P213 CoSi(100) on Im-3m Ta(100) was studied in r2SCAN+rVV10, where its work of separation W_sep equals 4.01 J/m2, its shortest distance across the interface equals 2.34 Å and its interfacial contact potential equals 0.645 eV. BeSi3 on amorphous ZrO2 was studied in DFT-r2SCAN (remark: a learned potential made the glass; this method failed a lab check: effective work function on HfO₂), where its Φ_m,eff equals 3.74 eV. Within r2SCAN+rVV10 with HSE06 band edges, the Pd(111)–TiO2-terminated SrTiO3(001) interface is found to have a φ_Bn of 0.856 eV. Within DFT-r2SCAN, hexagonal Sr2LaAu6 [#191] is found to have a mass per unit volume of 11.05 g cm⁻³, a decomposition energy (negative if stable) of 14 meV atom⁻¹, an atomisation energy per atom of 3.93 eV/atom and a density of states at the Fermi level of 0.47 per eV per atom. Within r2SCAN+rVV10, TaS3(10-1) deposited on Cu(111) is found to have a work of separation W_sep of 0.912 J/m2, a shortest distance across the interface of 2.20 Å and an interfacial contact potential of -0.0561 eV. ScHf6N [C2/c] was studied in DFT-r2SCAN, where its E_form equals -0.52 eV/atom. Within r2SCAN+rVV10, NbPd3(112) deposited on LiPd(0001), coincidence cell 3 is found to have a work of separation W_sep of 3.57 J/m2, a shortest distance across the interface of 2.69 Å and an interfacial contact potential of -0.239 eV. Fm-3m Rb2Se(110) on Immm LiC(101) was studied in r2SCAN+rVV10, where its work of separation W_sep equals 0.338 J/m2, its shortest distance across the interface equals 2.47 Å and its interface dipole equals -0.0860 eV.